compound & system & theory & remark & E$_{B}$(Zn 2p3/2) (adsorbate-free surface E$_{vac}$ = 0, calibrated to one experimental line) [eV] \\
\hline
bare a-InGaZnO$_{4}$ surface & surface Zn atom (bonded to 5 O; 3.0 Å below the adsorbate-free surface's top heavy atom) beside reacted AlEt3 (split into C4H10Al (on O) and C2H5 (on Ga)), coverage 0.86 per nm² & HSE06 ΔSCF on r2SCAN+rVV10 geometries & its lab check passed, but had no case like this; one small patch, and a learned potential made the glass; its calibration, in a metal, may not carry over; other products may be lower & 1027.46 \\
(0001)-oriented wurtzite-phase ZnO, surface-hydroxylated to 5.6 bridging OH groups/nm² & surface Zn atom (bonded to 4 O, and to O of the adsorbate; 1.1 Å below the adsorbate-free surface's top heavy atom) beside reacted acetic acid (split into C2H3O2 (on Zn) and H (on O)), coverage 0.92 per nm² & HSE06 ΔSCF on r2SCAN+rVV10 geometries & the slab has an unscreened polarization field; the slab's own field lowers the top's lines by roughly 0.2 eV against the substrate's; its calibration, in a metal, may not carry over; other products may be lower & 1024.35 \\